Computed values

Formula, Symmetry, Method, Remark, Result
Cr₃Rh, "Pm3̄n, cubic", r2SCAN, "With all its spins parallel, the crystal lies 283 meV per spin above this order in r2SCAN, which is far less than in the model. So its spins don't follow the model, and none of these values can be relied on", mean spins with what they induce (Cr) 2.66 μB
Fe(CF₃SO₃)₂·6H₂O, "P1̄, triclinic", r2SCAN+U+rVV10, -, mean spins with what they induce (Fe) 4 μB
Mn2P2S7, C2, r2SCAN, -, mean spins with what they induce (Mn) 4.94 μB
Sr₂NiTeO₆, "P2₁/c, monoclinic", r2SCAN+U, -, mean spins with what they induce (Ni) 2 μB
BaPbMnSe₃, "Cmcm, orthorhombic", r2SCAN, -, mean spins with what they induce (Mn) 4.94 μB
Li₂FeSiO₄, "Pmn2₁, orthorhombic", r2SCAN+U, -, mean spins with what they induce (Fe) 4 μB
Bi2MnPdO6, R3, r2SCAN, -, mean spins with what they induce (Mn) 4.84 μB
inverse weberite ZnFeF₅·2H₂O, -, r2SCAN+U, -, mean spins with what they induce (Fe) 5 μB
Ba₂TiVS₆, "P3̄m1, trigonal", r2SCAN, -, mean spins with what they induce (V) 0.63 μB
NaCoTiSe3, P21/m, r2SCAN, -, mean spins with what they induce (Co) 2 μB
Cr₂TeO₆, "P4₂/mnm, tetragonal", r2SCAN, -, mean spins with what they induce (Cr) 2.93 μB
Er₂V₂O₇, "Fd3̄m, cubic", r2SCAN+U, -, mean spins with what they induce (V) 1 μB